DFT results

According to PBEsol ΔSCF on r²SCAN+rVV10 geometries, a C atom (in C4H10GaO3; bonded to 2 H, C and Ga; C-C 1.54 Å, C-Ga 1.97 Å) of the adsorbed product of the step O-GaEt2* + O3 → O-GaEt(CH2CH2-OOOH)* (earlier: GaEt3 binds at O-H and loses Et as C2H6) on hydroxylated β-Ga2O3(010) at a terminal OH coverage of 5.8 nm⁻² and a bridging OH coverage of 5.8 nm⁻² (0.73 nm⁻² coverage) (remark: not checked against measurements; the product may have lower forms) has a C 1s core-level shift vs. C bonded to 2 H, C and Ga in gas-phase GaEt3 of -1.02 eV. According to RPBE ΔSCF on r²SCAN+rVV10 geometries, a C atom (in C3H9Si; bonded to 3 H and Si; one of 3 alike) of reacted SiHMe3 (split into C3H9Si (on Pd) and H (on Pd)) on adsorbate-free Pd(111) (0.95 nm⁻² coverage) (remark: not checked against measurements; other products may be lower) has a core-level C 1s binding-energy shift (relative to C bonded to 3 H and Si in gaseous SiHMe3, after adding the adsorbate-free surface's work function) of -1.60 eV. At the HSE06 ΔSCF on r²SCAN+rVV10 geometries level, a C atom (in C2F3O2; bonded to 3 F and C) of the adsorbed product of the step OH* + CF3COOH → O2CCF3* + H2O on rutile SnO2(110) bearing terminal and bridging OH at 4.7 and 4.7 nm⁻² respectively (0.78 nm⁻² coverage) (remark: not checked against measurements; the product may have lower forms) shows a ΔEB(C 1s) relative to C coordinated by 3 F and one C in CF3COOH gas of -1.86 eV. At the r²SCAN ΔSCF on r²SCAN+rVV10 geometries level, a C atom (in C8H17FeN2; bonded to 3 H and C; C-C 1.50 Å) of the adsorbed product of the step O-H* + Fe(iPr-amd)2 → O-Fe(iPr-amd)* + HiPr-amd (iPr-amd = N,N'-diisopropylacetamidinato) on α-cristobalite SiO2(101) surface with 4.9 single silanol groups per nm² (0.61 nm⁻² coverage) (remark: not checked against measurements; the product may have lower forms; less sure, as electrons probably drifted into a level that the hole pulls down) shows a C 1s BE shift from C with 4 bonded H neighbors in CH4 vapor of -0.09 eV and a screening term in ΔEB(C 1s) relative to C bound to 4 H in CH4(g) of -1.47 eV. According to HSE06 ΔSCF, a C atom (bonded to 1 H at 1.08 Å and 3 C at 1.64 to 1.65 Å; 0.9 Å from the defect's centre; 0.9 Å into the 4H-SiC from the interface at the Si face (0001) of 4H-SiC) at a regular C-C bond with added F (charge -1; 0.2 Å into the 4H-SiC from the interface at the Si face (0001) of 4H-SiC) in a stack of SiO2/4H-SiC stack with (0001) and (000-1) interfaces (model 4) (remark: atoms' shifts narrowly missed their lab check; one small model of the interface; the passivant doesn't stay bonded at the defect) has a ΔEB(C 1s) relative to the same atom in the defect-free system of -0.61 eV. According to PBEsol ΔSCF on r²SCAN+rVV10 geometries, a C atom (bonded to N and 3 C; one of 2 alike) of intact adsorbed Mo(NtBu)2(NMe2)2 on OH-terminated m-HfO2(-111) (terminal OH: 2.3 nm⁻², bridging OH: 2.3 nm⁻²) (0.57 nm⁻² coverage) (remark: not checked against measurements) has a core-level C 1s binding-energy shift (relative to C bonded to N and 3 C in gaseous Mo(NtBu)2(NMe2)2) of -0.09 eV. According to r²SCAN ΔSCF on r²SCAN+rVV10 geometries, a C atom (bonded to 2 H, C and Al; C-C 1.54 Å, C-Al 1.97 Å; one of 2 alike) of intact adsorbed AlEt3 on (0001) surface of β-Si3N4 with OH and NH coverages of 6.0 and 6.0 nm⁻² (0.67 nm⁻² coverage) (remark: not checked against measurements; the surface is metastable, as it has a lower form) has a core-level shift (CLS) of C 1s relative to carbon bonded to 2 H, one C and one Al in the free AlEt3 molecule of -1.19 eV, an initial-state core-level binding-energy shift of C 1s relative to C bonded to 2 H, C and Al in TEAl gas of -0.33 eV and a ΔBE_FS of C 1s relative to C bonded to 2 H, C and Al in gaseous TEAl of -0.86 eV. At the PBEsol ΔSCF on r²SCAN+rVV10 geometries level, a C atom (bonded to H and 2 O) of intact adsorbed HCOOH on chlorinated rutile TiO2(110), with 2.6 terminal Cl and 2.6 bridging Cl per nm² (0.87 nm⁻² coverage) (remark: not checked against measurements; less sure, as electrons probably drifted into a level that the hole pulls down) shows a C 1s core-electron binding energy shift (ΔCEBE) from C attached to H and 2 O in gaseous HCOOH of -0.45 eV. At the r²SCAN ΔSCF on r²SCAN+rVV10 geometries level, a C atom (in C6H18N3Sn; bonded to 3 H and N; one of 6 alike) of reacted Sn(NMe2)4 (split into C6H18N3Sn (on Ta) and C2H6N (on Ta)) on distorted form of the adsorbate-free c-TaN(100) surface (0.65 nm⁻² coverage) (remark: not checked against measurements; the thin slab distorts; the surface is metastable, as it has a lower form; the slab is probably too thin, so it may be 0.4 eV off; other products may be lower) shows a Fermi-referenced carbon 1s binding energy plus the adsorbate-free surface's work function, minus the 1s binding energy of carbon bonded to 3 H and N in gaseous Sn(NMe2)4 of -1.45 eV, a C 1s core-level shift excluding final-state screening (vs. C coordinated to 3 H and one N in Sn(NMe2)4 gas, adsorbate-free substrate work function added) of 0.55 eV and a final-state (screening) part of the C 1s shift (relative to C bonded to 3 H and N in gaseous Sn(NMe2)4, after adding the adsorbate-free surface's work function) of -2.00 eV. At the HSE06 ΔSCF on r²SCAN+rVV10 geometries level, a C atom (in a molecule with no bond to the surface; bonded to O and 2 C) of intact adsorbed acetone on OH/H-terminated Si(100)-(2×1) (one of each per dimer, all OH on the same side of the dimer row) (0.85 nm⁻² coverage) (remark: not checked against measurements; the surface is metastable, as it has a lower form; at best metastable, as a reacted form is lower; less sure, as electrons probably drifted into a level that the hole pulls down; a charge-transfer final state, so the main line may lie higher) shows a core-level C 1s binding-energy shift (relative to C bonded to O and 2 C in gaseous acetone) of -1.55 eV. At the r²SCAN ΔSCF on r²SCAN+rVV10 geometries level, a C atom (bonded to H, 2 C and Mo; C-C 1.45 to 1.46 Å, C-Mo 2.23 Å) of intact adsorbed Mo(C6H6)2 on adsorbate-free Co(0001) (1.19 nm⁻² coverage) (remark: not checked against measurements; partly dissociated, with a bond stretched by over 18%) shows a core-level C 1s binding-energy shift (relative to C bonded to H, 2 C and Mo in gaseous Mo(C6H6)2, after adding the adsorbate-free surface's work function) of -1.18 eV, an initial-state part of the C 1s shift (relative to C bonded to H, 2 C and Mo in gaseous Mo(C6H6)2, after adding the adsorbate-free surface's work function) of 1.15 eV and a final-state (screening) part of the C 1s shift (relative to C bonded to H, 2 C and Mo in gaseous Mo(C6H6)2, after adding the adsorbate-free surface's work function) of -2.33 eV. According to PBEsol ΔSCF on r²SCAN+rVV10 geometries, a C atom (in C7H12NZr; bonded to 3 H and N; one of 2 alike) of the adsorbed product of the step O-Zr(C5H5)(NMe2)2* → O-ZrH(C5H5)(NMe2)* + MeN=CH2 (earlier: ZrCp(NMe2)3 binds at O-H and loses NMe2 as HNMe2) on hydroxylated monoclinic ZrO2(-111) surface (4.5 bridging OH/nm²) (0.75 nm⁻² coverage) (remark: not checked against measurements; the product may have lower forms) has a carbon 1s binding energy minus that of carbon bonded to 3 hydrogen atoms and one nitrogen atom in gaseous ZrCp(NMe2)3 of -0.78 eV. According to r²SCAN ΔSCF on r²SCAN+rVV10 geometries, a C atom (in C9H17N2Zr; bonded to H, 2 C and Zr; one of 5 alike) of the adsorbed product of the step O-H* + ZrCp(NMe2)3 → O-Zr(C5H5)(NMe2)2* + HNMe2 on a-Ta2O5 (4.7 OH/nm²) (0.79 nm⁻² coverage) (remark: not checked against measurements; one small patch, and a learned potential made the glass; the surface is metastable, as it has a lower form; the product may have lower forms) has a core-level C 1s binding-energy shift relative to C bonded to H, 2 C and Zr in gaseous ZrCp(NMe2)3 of -0.26 eV, an initial-state part of the C 1s shift (relative to C bonded to H, 2 C and Zr in gaseous ZrCp(NMe2)3) of 0.59 eV and a final-state (screening) part of the C 1s shift (relative to C bonded to H, 2 C and Zr in gaseous ZrCp(NMe2)3) of -0.85 eV. According to PBEsol ΔSCF on r²SCAN+rVV10 geometries, a C atom (in CH3; bonded to 3 H, and to Rh of the surface) of the adsorbed product of the step SiMe3* → SiMe2* + Me* (earlier: SiMe3(NMe2) dissociates at its bond to NMe2) on adsorbate-free Rh(111) (1.01 nm⁻² coverage) (remark: not checked against measurements; the product may have lower forms) has a core-level C 1s binding-energy shift (relative to C bonded to 3 H and Si in gaseous SiMe3(NMe2), after adding the adsorbate-free surface's work function) of -1.51 eV. According to PBEsol ΔSCF on r²SCAN+rVV10 geometries, a C atom (bonded to N and 2 C; one of 2 alike) of intact adsorbed benzotriazole on bare CoSi2(111), ending in a Si-Co-Si trilayer (coverage 0.91 per nm²) (remark: not checked against measurements) has a core-level C 1s binding-energy shift (relative to C bonded to N and 2 C in gaseous benzotriazole, a mean over 2 such atoms, after adding the adsorbate-free surface's work function) of -0.26 eV. At the all-electron r²SCAN ΔSCF on r²SCAN+rVV10 geometries level, a C atom (bonded to 2 H, C and S) of gaseous ethanethiol (EtSH) (free molecule) shows a C 1s BE shift from C with 4 bonded H neighbors in CH4 vapor of 0.69 eV. According to PBEsol ΔSCF on r²SCAN+rVV10 geometries, a C atom (in CO2; bonded to 2 O, and to N of the surface) of reacted CO2 (turned into CH2NO2 (with NH2 from the slab, on Al)) on AlN(0001) with 0.75 ML NH2 and 0.25 ML NH3 together capping every top Al atom (1.00 nm⁻² coverage) (remark: not checked against measurements; the slab has an unscreened polarization field; other products may be lower; less sure, as electrons probably drifted into a level that the hole pulls down) has a C 1s BE shift from C with 2 bonded O neighbors in CO2 vapor of -4.12 eV. At the PBEsol ΔSCF on r²SCAN+rVV10 geometries level, a C atom (in CH3; bonded to 3 H, and to 3 Mo of the surface) of reacted ZnMe2 (split into CH3Zn (on Mo) and CH3 (on Mo)) on bare Mo(110) (coverage 0.89 per nm²) (remark: not checked against measurements; other products may be lower) shows a ΔBE C 1s + φ (ref. C bonded to 3 H and Zn in gaseous ZnMe2, φ of the adsorbate-free surface) of -0.66 eV. According to PBEsol ΔSCF on r²SCAN+rVV10 geometries, a C atom (bonded to 3 H and O) of intact adsorbed SiMe3(OMe) on clean Ge(100)-p(2×2) surface with asymmetric dimers (0.78 nm⁻² coverage) (remark: not checked against measurements) has a ΔEb C 1s relative to C bonded to 3 H and O in (CH3)3SiOCH3 vapor of -0.75 eV. According to r²SCAN ΔSCF on r²SCAN+rVV10 geometries, a C atom (bonded to 2 F and C, and to Si of the surface) of intact adsorbed hexafluorobutadiene on bare Si0.5Ge0.5(100) in the p(2×2) buckled-dimer reconstruction (0.82 nm⁻² coverage) (remark: not checked against measurements; one random arrangement of the alloy) has a ΔEB(C 1s) relative to C coordinated by 2 F and one C in C4F6 gas of -2.58 eV, an initial-state C 1s CLS vs. C with 2 F and one C as nearest neighbors in C4F6 vapor of -0.63 eV and a ΔBE_final-state(C 1s) vs. C bonded to 2 F and C in C4F6(g) of -1.95 eV. At the HSE06 ΔSCF on r²SCAN+rVV10 geometries level, a C atom (bonded to 3 C) of intact adsorbed Pt(MeCp)Me3 on a-InGaZnO4 (6.9 OH/nm²) (0.86 nm⁻² coverage) (remark: not checked against measurements; one small patch, and a learned potential made the glass; the surface is metastable, as it has a lower form; partly dissociated, with a bond stretched by over 18%; a bond of the surface opens) shows a core-level C 1s binding-energy shift (relative to C bonded to 3 C and Pt in gaseous Pt(MeCp)Me3) of -1.65 eV. At the r²SCAN ΔSCF on r²SCAN+rVV10 geometries level, a C atom (bonded to H and 2 C; one of 9 alike) of intact adsorbed Mo(C6H6)2 on 0.25 ML O(hcp)/Ru(0001)-(2×2) (0.99 nm⁻² coverage) (remark: not checked against measurements; partly dissociated, with a bond stretched by over 18%; at best metastable, as a reacted form is lower; a bond of the surface opens) shows a core-level C 1s binding-energy shift (relative to C bonded to H, 2 C and Mo in gaseous Mo(C6H6)2, after adding the adsorbate-free surface's work function) of -0.57 eV, an initial-state part of the C 1s shift (relative to C bonded to H, 2 C and Mo in gaseous Mo(C6H6)2, after adding the adsorbate-free surface's work function) of 1.55 eV and a final-state (screening) part of the C 1s shift (relative to C bonded to H, 2 C and Mo in gaseous Mo(C6H6)2, after adding the adsorbate-free surface's work function) of -2.12 eV. At the PBEsol ΔSCF on r²SCAN geometries level, a defect pair of a vanadium-on-Si substitution and antisite C on the Si sublattice in 4H-SiC (4H polytype, charge +1, on the Si site with 4 C at 1.88 to 1.89 Å and the Si site with 4 C at 1.89 to 1.90 Å, atom: C with 4 C at 1.66 to 1.67 Å, part of the defect) (remark: such values missed their lab check) shows a C 1s XPS chemical shift vs. the mean of all carbon sites in the defect-free crystal of 3.63 eV. At the r²SCAN ΔSCF on r²SCAN+rVV10 geometries level, a C atom (in CH3; bonded to 3 H, and to 3 Ta of the surface; one of 2 alike) of the adsorbed product of the step AlMe2* → AlMe* + Me* (earlier: AlMe3 monomer dissociates at its bond to Me) on bare Ta(110) (coverage 0.81 per nm²) (remark: not checked against measurements; the product may have lower forms) shows a ΔBE(C 1s) vs. C bonded to 3 H and Al in AlMe3(g) (adsorbate-free surface work function added) of -0.50 eV, an initial-state part of the C 1s shift (relative to C bonded to 3 H and Al in gaseous AlMe3, after adding the adsorbate-free surface's work function) of 2.73 eV and a final-state (screening) part of the C 1s shift (relative to C bonded to 3 H and Al in gaseous AlMe3, after adding the adsorbate-free surface's work function) of -3.23 eV. According to r²SCAN ΔSCF on r²SCAN+rVV10 geometries, a C atom (bonded to 2 H, C and S) of intact adsorbed BuSH on adsorbate-free W(110) (0.88 nm⁻² coverage) (remark: not checked against measurements; at best metastable, as a reacted form is lower) has a core-level C 1s binding-energy shift (relative to C bonded to 2 H, C and S in gaseous BuSH, after adding the adsorbate-free surface's work function) of -1.35 eV, an initial-state part of the C 1s shift (relative to C bonded to 2 H, C and S in gaseous BuSH, after adding the adsorbate-free surface's work function) of 1.43 eV and a final-state (screening) part of the C 1s shift (relative to C bonded to 2 H, C and S in gaseous BuSH, after adding the adsorbate-free surface's work function) of -2.78 eV. At the r²SCAN ΔSCF on r²SCAN+rVV10 geometries level, a C atom (bonded to H and 2 O, and to O of the surface) of intact adsorbed HCOOH on adsorbate-free hexagonal La2O3(0001) (0.83 nm⁻² coverage) (remark: not checked against measurements; at best metastable, as a reacted form is lower; a bond of the surface opens; a little less sure, as it converged slowly) shows a C 1s core-electron binding energy shift (ΔCEBE) from C attached to H and 2 O in gaseous HCOOH of -2.58 eV and a final-state (screening) contribution to the C 1s binding-energy shift relative to C bonded to H and 2 O in gaseous HCOOH of -2.25 eV. At the PBEsol ΔSCF on r²SCAN+rVV10 geometries level, a C atom (in C2H5O; bonded to 2 H, O and C) of the adsorbed product of the step OH* + EtOH → OEt* + H2O on hydroxylated cubic bixbyite In2O3(111) (3.4 bridging OH/nm²) (0.56 nm⁻² coverage) (remark: not checked against measurements; the product may have lower forms) shows a core-level C 1s binding-energy shift relative to C bonded to 2 H, O and C in gaseous EtOH of -1.90 eV. At the PBEsol ΔSCF on r²SCAN+rVV10 geometries level, a C atom (in C4H10AlO; bonded to 3 H and Al, and to Al of the surface) of reacted AlMe2(OiPr) (split into C4H10AlO (on Al and O) and CH3 (on Al)) on bare α-Al2O3 (0001) substrate (0.73 nm⁻² coverage) (remark: not checked against measurements; other products may be lower) shows a C 1s BE shift from the gas-phase DMAI value for C with bonds to 3 H and Al of 0.16 eV. According to r²SCAN ΔSCF on r²SCAN+rVV10 geometries, a C atom (bonded to 3 H and N; one of 4 alike) of intact adsorbed SiMe2(NMe2)2 on hydroxylated (0001) slab of wurtzite ZnO (bridging OH: 5.6 nm⁻²) (0.92 nm⁻² coverage) (remark: not checked against measurements; the slab has an unscreened polarization field; a bond of the surface opens) has a C 1s core-level shift with respect to C bound to 3 H and N in gaseous bis(dimethylamino)dimethylsilane of -2.06 eV, an initial-state component of the C 1s chemical shift with respect to C with one N and 3 H neighbours in bis(dimethylamino)dimethylsilane vapour of -0.65 eV and a relaxation part of the C 1s BE shift with respect to C bonded to 3 H and one N in gas-phase BDMADMS of -1.41 eV. According to PBEsol ΔSCF on r²SCAN+rVV10 geometries, a C atom (in C6H18HfN3; bonded to 3 H and N; one of 6 alike) of the adsorbed product of the step Hf(NMe2)4 → Hf(NMe2)3* + NMe2* on bare TiN(100) (coverage 0.86 per nm²) (remark: not checked against measurements; the program warned about the relaxation's electronic state; the product may have lower forms; the hole is probably overscreened in this small cell) has a core-level C 1s binding-energy shift (relative to C bonded to 3 H and N in gaseous Hf(NMe2)4, a mean over 8 such atoms, after adding the adsorbate-free surface's work function) of -1.49 eV. According to PBEsol ΔSCF on r²SCAN+rVV10 geometries, a C atom (bonded to H and 2 C, and to Cu of the surface; one of 2 alike) of intact adsorbed ScCp3 on adsorbate-free Cu(111) (1.14 nm⁻² coverage) (remark: not checked against measurements; partly dissociated, with a bond stretched by over 18%) has a core-level C 1s binding-energy shift (relative to C bonded to H, 2 C and Sc in gaseous ScCp3, after adding the adsorbate-free surface's work function) of -0.54 eV. At the PBEsol ΔSCF on r²SCAN+rVV10 geometries level, a C atom (bonded to 2 H, C and Al, and to Ga of the surface) of intact adsorbed AlEt3 on clean GaN(10-10) slab (1.01 nm⁻² coverage) (remark: not checked against measurements; at best metastable, as a reacted form is lower) shows a core-level shift (CLS) of C 1s relative to carbon bonded to 2 H, one C and one Al in the free AlEt3 molecule of -0.01 eV.